Calculated properties

Task: estimate the LDA result for ordered Hf0.5Zr0.5GeO4 (I-4) (remark: doubtful: it includes the strain energy of another functional's geometry).
Answer: mixing enthalpy with respect to I41/a HfGeO4 and I41/a ZrGeO4 0.082 meV atom⁻¹